Computed values

r2SCAN, harmonic run on Cs3PaO4 (I-4m2) finished: frequency of the lowest-lying optic mode at the Brillouin-zone centre (r²SCAN, imaginary taken as negative) = 36 cm-1, r2SCAN maximum zone-center phonon frequency without the nonanalytic correction = 541 cm-1, minimum r2SCAN phonon frequency at cell-doubling zone-boundary points (negative if imaginary) = -27 cm-1, most negative vibrational frequency with the r2SCAN meta-GGA (0 if all frequencies are real) = -27 cm-1, highest r2SCAN phonon frequency = 674 cm-1